hybrid DFT (HSE06) run on Ba2SmCu3O7 (Pmmm) (remark: 4f moments left out) finished: largest sphere-integrated Cu moment magnitude = 0.68 μB
r2SCAN+U run on Mn2HfF8 (C2/m) finished: average partial charge on manganese by Bader partitioning = 1.68 e, average partial charge on hafnium by Bader partitioning = 2.93 e, average partial charge on fluorine by Bader partitioning = -0.79 e
DFT (r2SCAN) run on GaCr3N2 (Cmcm) finished: K0 = 175 GPa
DFT (r2SCAN) run on Hf4GaSi3 (Pmm2) finished: CIELAB lightness L* = 75, CIELAB a* = 1, CIELAB yellow-blue coordinate b* = 3, CIE 1976 a,b chroma = 3